Formula, Space group, Case, Theory, Remark, Result
PbZrO3, P4mm, -, DFT-r2SCAN, -, highest Gamma-point phonon wavenumber of the calculated cell 806.5 cm⁻¹
akimotoite (MgSiO3), -, "tin replacing magnesium (Sn(Mg)), 1/14 substitution", DFT (LDA), -, cell length a 4.731 Å; cell parameter along the c axis 13.59 Å; mean dopant-site bond length (CN = 6) 2.313 Å; lattice volume change on a per-atom basis 2.557 %
Sr2ZrTiO6, I4/m, -, DFT-PBE, doubtful: it includes the strain energy of another functional's geometry, formation enthalpy -3.2 eV per atom
In4PAs3, Cmm2, "neutral indium vacancy (V(In)) (site 4 of 4), 32-atom supercell", DFT-PBE, -, mean outward NN displacement Δr around the defect -0.282 Å; greatest distance moved by any host atom 0.366 Å